Calculated properties

When Cu2Nb8O21 [C2/m, monoclinic] is calculated with r2SCAN, the depth of the self-trapped hole's level is 0.50 eV and the hole self-trapping energy is 0.22 eV. We ran r2SCAN on CaSnF6 [Fm-3m, cubic] and found that its depth of the self-trapped hole's level is 4.26 eV, its hole self-trapping energy is 1.76 eV and its hole hopping barrier is 0.50 eV. We ran r2SCAN on wadsleyite (magnesium orthosilicate) and found that its depth of the self-trapped hole's level is 2.51 eV and its hole self-trapping energy is 1.04 eV. When RbLiCeO3 [Cmcm] is calculated with r2SCAN, the depth of the self-trapped hole's level is 1.19 eV and the hole self-trapping energy is 0.41 eV. When Ba4Al6O12(O2) [Cmc21, orthorhombic] is calculated with r2SCAN, the depth of the self-trapped hole's level is 2.53 eV, the hole self-trapping energy is 1.21 eV and the depth of the level of a hole self-trapped on O is 2.53 eV. When RbLi6(BO3)2F [Pnma] is calculated with r2SCAN, the depth of the self-trapped hole's level is 2.62 eV and the hole self-trapping energy is 1.01 eV. We ran r2SCAN on LiCu4Mg5(SO4)5F5 [P-1, triclinic] and found that its depth of the self-trapped hole's level is 2.73 eV and its hole self-trapping energy is 1.40 eV. When Li3Cu(SO4)2·2H2O [P1, triclinic] is calculated with r2SCAN, the depth of the self-trapped hole's level is 2.24 eV and the hole self-trapping energy is 1.21 eV. We ran r2SCAN on La3ScO6 [R-3] and found that its depth of the self-trapped hole's level is 1.58 eV and its hole self-trapping energy is 0.50 eV. We ran r2SCAN on CuMgBeAlS4 [I-4, tetragonal] and found that its depth of the self-trapped hole's level is 0.37 eV and its hole self-trapping energy is 0.13 eV. We ran r2SCAN on Dy10TiSi9O34 [Cm, monoclinic] and found that its depth of the self-trapped hole's level is 2.51 eV and its hole self-trapping energy is 1.19 eV. When K15Ga7Al8O27(NH)(OH)F3 [P1, triclinic] is calculated with r2SCAN, the depth of the self-trapped hole's level is 2.35 eV and the hole self-trapping energy is 1.17 eV. We ran r2SCAN on Sc3O4F [Pnma] and found that its depth of the self-trapped hole's level is 2.06 eV and its hole self-trapping energy is 0.80 eV. When Y2O2S [Immm] is calculated with r2SCAN, the depth of the self-trapped hole's level is 1.58 eV and the hole self-trapping energy is 0.53 eV. When Mg7Zn8AlOF31 [Cm, monoclinic] is calculated with r2SCAN+rVV10, the depth of the self-trapped hole's level is 3.20 eV and the hole self-trapping energy is 1.56 eV. When Ba2WO5 [Pnma, orthorhombic] is calculated with r2SCAN, the depth of the self-trapped hole's level is 2.33 eV and the hole self-trapping energy is 0.97 eV.